With r2SCAN, we obtain for BaIn4Sn2 in Cmmm a plasma frequency of 4.59 eV, a rms Fermi velocity of 7.35 ×10⁵ m/s, a resistivity times mean free path of 18.7 ×10⁻¹⁶ Ω m², a lowest plasma frequency of 3.97 eV, a highest plasma frequency of 5.59 eV and a resistivity times mean free path along best axis of 13.7 ×10⁻¹⁶ Ω m².
With r2SCAN, we obtain for RhSc2Si2 in P4/mbm a plasma frequency of 3.26 eV, a rms Fermi velocity of 3.43 ×10⁵ m/s, a resistivity times mean free path of 16.4 ×10⁻¹⁶ Ω m², a lowest plasma frequency of 2.83 eV, a highest plasma frequency of 3.98 eV and a resistivity times mean free path along best axis of 11.0 ×10⁻¹⁶ Ω m².
Calculations on CaAcPuO6 in P-31c with r²SCAN+U yield an electrons per atom (filled shells, Ac 6d) of 0.9, a band centre from the valence band top (filled shells, Ac 6d) of -2.38 eV, an electrons per atom (filled shells, Ac 5f) of 0.4, a band centre from the valence band top (filled shells, Ac 5f) of -1.72 eV, an electrons per atom (filled shells, Pu 6d) of 1.6 and a band centre from the valence band top (filled shells, Pu 6d) of -3.10 eV.
With HSE06, we obtain for AlC2N4Na in Pbcn a theoretical band gap of 4.95 eV.
With r2SCAN, we obtain for Ge7Re3 in Cmcm a theoretical band gap with spin-orbit coupling of 0.00 eV.
Calculations on Ba2C2F3O6Y in Pbcn with r2SCAN yield a bulk over shear modulus of 2.59, a longitudinal sound speed of 4.97 km/s, a transverse sound speed of 2.51 km/s, a mean sound speed of 2.81 km/s, a Debye temperature of 348 K and a minimum lattice thermal conductivity of 0.96 W/(m K).
With r2SCAN, we obtain for AcNa5O4 in C2/m a nearest neighbours (Na–O) of 2.27 Å and a nearest neighbours (Ac–O) of 2.49 Å.
With r²SCAN+rVV10, we obtain for Sr3SnSe4 in Pmm2 an electrons per atom (filled shells, Sn 5s) of 1.9, a band centre from the valence band top (filled shells, Sn 5s) of -5.85 eV, an electrons per atom (filled shells, Sn 5p) of 1.8, an electrons per atom (filled shells, Se 4p) of 5.2 and a band centre from the valence band top (filled shells, Se 4p) of -2.41 eV.
Calculations on NpRh2S6Tl2 in C2/m with r2SCAN yield a nearest neighbours (Rh–S) of 2.41 Å, a nearest neighbours (Np–S) of 2.68 Å and a nearest neighbours (Tl–S) of 3.17 Å.
Calculations on AlPt9V2 in P4/mmm with r2SCAN (remark: metallic, and in good metals electrons carry most of the heat) yield a bulk over shear modulus of 2.40, a longitudinal sound speed of 4.72 km/s, a transverse sound speed of 2.44 km/s, a mean sound speed of 2.74 km/s, a Debye temperature of 332 K and a minimum lattice thermal conductivity of 0.89 W/(m K).
With r2SCAN, we obtain for AcK3O8P2 in P2_1/m a mean Bader basin volume (K) of 18.5 Å³, a mean Bader basin volume (Ac) of 20.9 Å³, a mean Bader basin volume (P) of 2.8 Å³ and a mean Bader basin volume (O) of 16.1 Å³.
Calculations on BaPaRb2S4 in P2/m with r²SCAN+rVV10 yield a formation energy of -1.92 eV per atom.
With r2SCAN, we obtain for NiRuScSi2 in I-4m2 a volume of 14.6 Å³ per atom.
Calculations on O7PuTa2 in C2/m with r²SCAN+U yield an electrons per atom (filled shells, Pu 6d) of 1.2, a band centre from the valence band top (filled shells, Pu 6d) of -3.50 eV, an electrons per atom (filled shells, Pu 5f) of 4.7, a band centre from the valence band top (filled shells, Pu 5f) of -1.25 eV, an electrons per atom (filled shells, Ta 5d) of 2.3 and a band centre from the valence band top (filled shells, Ta 5d) of -4.16 eV.
Calculations on GaMoO8Sr4 in Cmmm with r²SCAN+U yield a formation energy of -2.79 eV per atom.
With r2SCAN, we obtain for K2BaPu3O12 in P-1 an electron density of states mass of 6.4 m_e, an effective density of conduction states at 300 K of 4e+20 per cm³, a distance to the next conduction band of its spin of 0.03 eV, a distance to the conduction bottom of the other spin of 0.06 eV, a hole mass of 15 m_e and a hole density of states mass of 10 m_e.
With r2SCAN, we obtain for AuPt2Zn3Zr3 in P-62m an interband ε2 (3 eV) of 12 and an interband ε2 (5 eV) of 9.2.
With r2SCAN, we obtain for Hf2Co6B in Fm-3m an elastic constant (C11) of 321 GPa, an elastic constant (C12) of 173 GPa and an elastic constant (C44) of 122 GPa.
Calculations on CaLa2Bi2 in P4/mbm with r²SCAN+rVV10 yield a formation energy of -1.08 eV per atom.
Calculations on La2AsTe in P4/mmm with r²SCAN+rVV10 yield a permittivity at 633 nm (ε1) of 6.9 and a permittivity at 633 nm (ε2) of 4.6.
Calculations on IrTc3 in P6_3/mmc with r2SCAN yield a states at Fermi level with spin-orbit coupling of 0.90 per eV per atom.
With r2SCAN, we obtain for LiRa4Bi3O12 in Im-3m a nearest neighbours (Bi–O) of 2.02 Å, a nearest neighbours (Li–O) of 2.28 Å and a nearest neighbours (Ra–O) of 3.05 Å.
With r2SCAN, we obtain for IrLa2Rh in P2_1/m a nearest neighbours (Rh–Ir) of 2.86 Å and a nearest neighbours (La–Ir) of 2.94 Å.
With r²SCAN+rVV10, we obtain for Cu2PaRb2Se4 in C2/m an electron effective mass of 1.90 electron masses.